r2SCAN meta-GGA predicts that CoFeRh6 [No. 123] has a 450 nm reflectance of 73 %, a 550 nm reflectance of 75 %, a 633 nm reflectance of 75 % and a 650 nm reflectance of 75 %.
r2SCAN meta-GGA predicts that AgAuZn [P63/mmc] has a 450 nm reflectance of 77 %, a 550 nm reflectance of 86 %, a 633 nm reflectance of 86 % and a 650 nm reflectance of 86 %.
r2SCAN meta-GGA gives PtRuTiZn [No. 216] a 450 nm reflectance of 56 %, a 550 nm reflectance of 48 %, a 633 nm reflectance of 51 % and a 650 nm reflectance of 52 %.
r2SCAN meta-GGA gives Tm3Ni6Ga2 [Im-3m] a 450 nm reflectance of 53 %, a 550 nm reflectance of 66 %, a 633 nm reflectance of 70 % and a 650 nm reflectance of 70 %.
r2SCAN meta-GGA predicts that Ir3P4RhY2 [No. 115] has a 450 nm reflectance of 40 %, a 550 nm reflectance of 43 %, a 633 nm reflectance of 44 % and a 650 nm reflectance of 45 %.
r2SCAN meta-GGA predicts that Cu2PtSn4 [No. 166] has a 450 nm reflectance of 69 %, a 550 nm reflectance of 66 %, a 633 nm reflectance of 66 % and a 650 nm reflectance of 67 %.
r2SCAN meta-GGA gives Y2RhPt [Pmc21] a 450 nm reflectance of 52 %, a 550 nm reflectance of 50 %, a 633 nm reflectance of 54 % and a 650 nm reflectance of 54 %.
r2SCAN meta-GGA predicts that GaInMgSn [No. 216] has a 450 nm reflectance of 89 %, a 550 nm reflectance of 89 %, a 633 nm reflectance of 90 % and a 650 nm reflectance of 90 %.
r2SCAN meta-GGA predicts that A15 HgTi3 has a 450 nm reflectance of 51 %, a 550 nm reflectance of 62 %, a 633 nm reflectance of 64 % and a 650 nm reflectance of 64 %.
r2SCAN meta-GGA gives BaCuGe2SiSr [No. 69] a 450 nm reflectance of 42 %, a 550 nm reflectance of 43 %, a 633 nm reflectance of 41 % and a 650 nm reflectance of 41 %.
r2SCAN meta-GGA predicts that LaMg2 [No. 191] has a 450 nm reflectance of 66 %, a 550 nm reflectance of 71 %, a 633 nm reflectance of 69 % and a 650 nm reflectance of 68 %.
r2SCAN meta-GGA predicts that Ra2Au [Pnnm] has a 450 nm reflectance of 69 %, a 550 nm reflectance of 71 %, a 633 nm reflectance of 62 % and a 650 nm reflectance of 62 %.